Computed values

compound, space group, method, result
intermetallic LaZn5, P6/mmm, DFT-PBEsol, "average DOS within approximately ±0.2 eV of the Fermi level 0.388 states/eV per atom; Drude ħω_p (rms average over x, y and z) 4.152 eV; free-carrier plasma energy in the ab plane 3.819 eV; Drude plasma energy ħω_p along the c axis 4.747 eV; (ρλ)_avg over directions 16.84 10⁻¹⁶ Ω m²; basal-plane ρλ 20.19 10⁻¹⁶ Ω m²"
ZrMoN (zirconium molybdenum nitride), P3m1, DFT-PBEsol, average DOS within approximately ±0.2 eV of the Fermi level 0.314 states/eV per atom; mean Fermi speed 5.676 10⁵ m/s; polycrystalline shear modulus in the Voigt-Reuss-Hill approximation 114.1 GPa; Young's modulus (Voigt–Reuss–Hill average) 292.7 GPa; stiffness matrix element C11 415.8 GPa; stiffness matrix element C12 105.8 GPa